DFT results

| Compound | System | Method | Result |
|---|---|---|---|
| pristine (111) facet of Cu | ordered monolayer of the alkyne C8H6 (R-C≡CH → RCC* + ½ H2, R = phenyl), 2-molecule cell, 5.21 molecules/nm² | rev-vdW-DF2 | mean molecule–substrate bond count 3.5 per molecule; average C–Cu bond length (molecule–surface) 2.10 Å |
| pristine (0001) facet of Ru | ordered monolayer of the phosphonic acid C12H11O3P (R-PO(OH)2 → RPO3H* + ½ H2, R = biphenyl-4-yl), 1-molecule cell, 3.17 molecules/nm² | rev-vdW-DF2 | mean molecule–substrate bond count 2 per molecule; average O–Ru bond length (molecule–surface) 2.13 Å |